Q: What does r²SCAN give for UIrGa5 (P4/mmm)?
A: The a-axis lattice constant is 4.310 Å and the c lattice constant is 6.678 Å.
In the lab, it shows a = 4.317, c = 6.745 Å (HoCoGa5 type, diffraction).

Q: What does BEEF-vdW give for a (101) surface slab of platinum silicide PtSi (≈8 Å thick, Pt → Pd substitution at the outermost Pt sites)?
A: The electron work function is 4.76 eV.